DFT results

bismoclite (BiOCl), 2D sheet, layer number N = 1 by PBE+D3(BJ) => cleaving energy 0.42 J/m^2